With rev-vdW-DF2//r²SCAN+rVV10, we obtain for adsorption structure of CO2 on bare, non-hydroxylated m-HfO2(-111) (coverage 0.76 per nm², intact) an adsorption energy (negative if bound) of -1.08 eV.
With HISS, we obtain for interstitial hydrogen near the SiO2-on-Si0.75Ge0.25(001) interface, Si0.75Ge0.25 strained to Si (1.0 Å into the Si0.75Ge0.25 from interface 2, bonded to 1 O at charge +1, bonded to 1 Si at charge -1) (remark: one site in one model; shallow levels aren't counted; its depth differs with its charge) a stable charge with the Fermi level at the VBM of Si0.75Ge0.25 of 1 e and a stable charge with the Fermi level at the CBM of Si0.75Ge0.25 of -1 e.
With LAK on r²SCAN geometries, we obtain for a Ga atom (bonded to 4 O; 3.73 Å from the defect) at an O vacancy (charge +2; the missing O was bonded to 3 Ga; nearest metals Ga at 1.7 Å, Ga at 2.1 Å, Ga at 2.2 Å, Ga at 2.4 Å and Ga at 3.2 Å) in amorphous In-Ga mixed oxide with a molar In-to-Ga ratio of 1:5 (remark: such values missed their lab check; a learned potential made the glass) a quadrupole coupling C_Q of ⁷¹Ga of -12.0 MHz.
Calculations on the reaction C4H9S* + H2O → BuSH + OH* at a full inhibitor layer of butanethiol (bound by BuSH → C4H9S* + ½ H2; 5.9 per nm²) on clean Mo(110) (1.54 nm² cell) with optB88-vdW//r²SCAN+rVV10 (remark: r2SCAN+rVV10 missed its lab check on layers' densities and losses; a higher saddle may lie on the way) yield a transition-state energy (relative to the separated reactants) of 0.49 eV and a largest barrier from a minimum on the path itself of 0.29 eV.
With r²SCAN + T-matrix and Boltzmann transport, we obtain for Se on Ge's site in diamond-cubic Ge in Fd-3m (charge +1, 1 unpaired electron, no free-carrier scattering, 1e20 defects/cm³) (remark: this method missed its lab check on dopants that give free carriers; leaves out scattering by the defect's spin or reorientation; sensitive to a small gap between the defect's levels) a lattice thermal conductivity at 200 K of 50.4 W/(m K), a lattice thermal conductivity at 400 K of 29.1 W/(m K) and a lattice thermal conductivity at 600 K of 20.6 W/(m K).
Calculations on the Σ5 (310)[001] symmetric tilt grain boundary in rock-salt HfN with PBEsol + Landauer transport (remark: the same calculation in r2SCAN missed its lab check on pure metals' clean boundaries; a lower structure may exist) yield a specific resistance of 1.81 fΩ m², a mean electron reflection probability of 66.8 % and a Landauer conductance per area of 0.3686 ×10¹⁵ S/m².
With HSE06 ΔSCF on r²SCAN+rVV10 geometries, we obtain for an O atom (in C3H9O3Si; bonded to C and Si; accepting an H bond from O; one of 3 alike) of the adsorbed product of the step O-H* + SiPh(OMe)3 → O-Si(OMe)3* + C6H6 on SiO2(101) (α-cristobalite, single SiOH: 4.9 nm⁻²) (coverage 0.61 per nm²) (remark: not checked against measurements; the product may have lower forms) a core-level O 1s binding-energy shift (relative to O bonded to C and Si in gaseous SiPh(OMe)3) of 0.70 eV.
With scalar-relativistic PBE0, we obtain for a single gas-phase pair of neutral Ti and Ta atoms (lowest electronic state found, relative to the separate atoms) (remark: not checked against measurements) an interaction energy (0.3 Å apart) of 9007.8 eV, an interaction energy (0.35 Å apart) of 5999.9 eV, an interaction energy (0.4 Å apart) of 4092.3 eV, an interaction energy (0.45 Å apart) of 2848.4 eV, an interaction energy (0.5 Å apart) of 2033.7 eV and an interaction energy (0.6 Å apart) of 1106.7 eV.